Simulation summary

Task: estimate the r²SCAN result for S₆V₅ (P3̄1c) (at a temperature of 300 K).
Answer: intragrain lattice thermal conductivity along a for a grain size of 100 nm 5.2 W/(m·K), phonon thermal conductivity in the b direction inside one 100 nm grain 5.2 W/(m·K) and c-axis lattice thermal conductivity of a single 100 nm grain 7.3 W/(m·K)

Q: What does r²SCAN give for CaF₆Zn₂ (P3̄1m) (at a temperature of 300 K)?
A: The intragrain lattice thermal conductivity along a for a grain size of 100 nm is 4.3 W/(m·K), the phonon thermal conductivity in the b direction inside one 100 nm grain is 4.3 W/(m·K) and the c-axis lattice thermal conductivity of a single 100 nm grain is 3.1 W/(m·K).